Computed values

S8 Sn2 Ti1 Zr1 (C2/m) / WC (remark: doubtful: it includes the strain energy of another functional's geometry) / energy relative to the composition-weighted average of TiSn$_3$S$_8$ and TiZr$_3$S$_8$ in their R$\bar{3}$m forms 31.30 meV per atom